W(110) (clean surface), Mo(CO)6 adsorbed on a full inhibitor layer of aniline (bound by aniline → C6H6N* + ½ H2; 2.0 per nm²), 1.48 nm² cell | optB88-vdW//r2SCAN+rVV10 (remark: not checked against measurements) | E_ads of the molecule (negative = bound): -0.67 eV
SiO2(101) in the α-cristobalite phase functionalized with Si-H groups at 4.9 nm⁻², (dimethylamino)trimethylsilane adsorbed, 1.63 nm² cell | r2SCAN+rVV10 (remark: not checked against measurements) | E_ads of the molecule (negative = bound): -0.43 eV
bare TiN(100), WCl5 adsorbed on a full inhibitor layer of bis(dimethylamino)dimethylsilane (bound by SiMe2(NMe2)2 → SiC4H12N* + C2H6N*; 1.1 per nm²), less one molecule per cell,, 1.78 nm² cell | r2SCAN+rVV10 (remark: not checked against measurements; its electronic state is in doubt) | E_ads of the molecule (negative = bound): -6.09 eV
a-Al2O3 with an OH site density of 7.2 sites/nm², tetrakis(dimethylamido)molybdenum adsorbed, 1.11 nm² cell | HSE06-D3(BJ)//r2SCAN+rVV10 (remark: not checked against measurements; a lower, reacted state exists; a structure isn't fully relaxed; one patch of a glass that a learned potential made; the slab has a lower form) | E_ads of the molecule (negative = bound): -1.42 eV
amorphous HfO2 with 6.7 OH per nm², (cyclopentadienyl)tris(dimethylamido)hafnium adsorbed on a full inhibitor layer of hexafluoroacetylacetone (enol) (bound by Hhfac + OH* → C5HO2F6* + H2O; 2.5 per nm²), less one molecule per cell,, 1.19 nm² cell | optB88-vdW//r2SCAN+rVV10 (remark: not checked against measurements; one patch of a glass that a learned potential made; the reference layer relaxed to a lower form) | E_ads of the molecule (negative = bound): -1.32 eV
amorphous Si3N4 with 4.3 NH2 and 4.3 NH per nm², bis(cyclopentadienyl)dimethylhafnium adsorbed, 1.16 nm² cell | optB88-vdW//r2SCAN+rVV10 (remark: not checked against measurements; one patch of a glass that a learned potential made; the slab has a lower form) | E_ads of the molecule (negative = bound): -0.98 eV
Cu(111) (clean surface), H2O adsorbed on a full inhibitor layer of ethanol (bound by EtOH → C2H5O* + ½ H2; 4.7 per nm²), 1.48 nm² cell | r2SCAN+rVV10 (remark: this method missed its lab check on layers' densities and losses; includes a rearrangement of the surface) | E_ads of the molecule (negative = bound): -0.53 eV
Ru(0001) (clean surface), 1,2,4-triazole adsorbed, 1.01 nm² cell | optB88-vdW//r2SCAN+rVV10 (remark: not checked against measurements) | E_ads of the molecule (negative = bound): -1.17 eV